Computed values

Q: What does GGA-PBEsol give for Pd5SiP (space group P4/mmm, no. 123) (at the lattice parameters of Ni5SiP)?
A: The density of states within about 0.2 eV of the Fermi level is 0.314 states/eV per atom.

Q: What does r2SCAN+rVV10 give for Rh4S3OCl4 (space group P3m1)?
A: The lowest optical phonon at the zone centre (negative if imaginary) is 132.1 cm⁻¹.

Q: What does PET-OMAD-S (machine-learned potential) give for ZrNbSe4 (space group I-4m2, no. 119) (uniaxial [001] strain of -1.5%)?
A: The volume is 22.5 Å³/atom.

Task: estimate the optB86b-vdW result for Sr2AuSb (space group Fm-3m, no. 225).
Answer: volume 29.9 Å³/atom

Task: estimate the MACE-MPA-0 (machine-learned potential) result for RuAgZn2 (space group P4/mmm) (on the lattice of RuCuZn2).
Answer: lowest optical phonon at the zone centre (negative if imaginary) 148.6 cm⁻¹

Task: estimate the r2SCAN+rVV10 result for Mo4STe7 (space group P3m1) (-2% uniaxial strain along [0001]).
Answer: energy relative to the unstrained cell 1.505 meV/atom and uniaxial stress, positive in tension -1.036 GPa

Q: What does HSE06 give for RuCoAl (space group Cmcm, no. 63) ((001) in-plane biaxial strain of +0.8%)?
A: The theoretical band gap is 0.00 eV.

Task: estimate the r²SCAN result for Ga3AlPSb3 (space group Cm) (-2% biaxial strain in the (010) plane).
Answer: lowest optical phonon at the zone centre (negative if imaginary) 49.63 cm⁻¹